DFT results

Calculations on Mn4Sb3As (space group No. 187) with LDA yield a net moment of 1.64 μB per atom.

With PBE, we obtain for an isolated sheet of Hf4Se4TeS3 a theoretical smallest direct gap of 0.403 eV.

With r2SCAN+D3(BJ)-ATM, we obtain for Cu2InGaO4 (space group No. 12) (remark: doubtful) a hole mass (harmonic mean over directions) of 2.909 m_e.

With LDA, we obtain for TiMoN2 (space group No. 164) (keeping the ZrMoN2 lattice) (remark: doubtful) a density of states within about 0.2 eV of the Fermi level of 0.304 states/eV per atom.

Calculations on an isolated sheet of Mo3SnS8 with LDA (remark: doubtful: it includes the strain energy of another functional's geometry) yield an energy of formation of -0.63 eV per atom.

Calculations on CdZnS2 (space group No. 156) with vdW-DF-cx yield a volume of 22.5 Å³ per atom.

Calculations on α-lithium nitride (under uniaxial strain of -0.5% in the [0001] direction) with PBEsol (remark: without LO-TO splitting) yield a top optical phonon of 705 cm⁻¹.

Calculations on indium arsenide (under uniaxial strain of -1% in the [111] direction) with r2SCAN yield a lowest optical phonon at the zone centre (negative if imaginary) of 211.0 cm⁻¹.

Calculations on CsRbPtCl6 (space group No. 216) (at a pressure of 8 GPa) with PBEsol yield a lattice constant a of 9.213 Å, a density of 5.318 g/cm³, a mean distance to the nearest neighbour of 2.510 Å, a shortest distance from Cs to its first shell of neighbours of 3.257 Å, a longest distance from Cs to its first shell of neighbours of 3.257 Å and a change in volume of -22.95 %.

With MACE-MPA-0 (machine-learned potential), we obtain for Ba2TiSnO6 (space group P4/mmm) (at 4 GPa) a volume of 13.5 Å³ per atom.

Calculations on Ta2W3 (space group No. 12) with PBEsol yield a density of states within about 0.2 eV of the Fermi level of 0.507 states/eV per atom.

Calculations on ZrSi5C6 (space group No. 156) with PBE yield a density of 3.684 g/cm³, a mean distance to the nearest neighbour of 1.922 Å, a lattice constant a of 3.159 Å, a lattice constant c of 15.84 Å and a mean distance from the Zr site to its 4 nearest neighbours of 2.133 Å.